{"compound": "GaAs(100)-(2×2) surface whose top layer is As dimers, each with one H", "system": "etch step *Ga + *AsH + HF(g) + NH3(g) → *Ga-F + *AsH-H + NH3(g) (HF splitting its H-F bond over Ga and AsH, with NH3 as the proton's relay), 1.28 nm² supercell", "method": "r²SCAN+rVV10", "new Ga–F bond length in the product [angstrom]": 2.05, "new As–H bond length in the product [angstrom]": 1.52}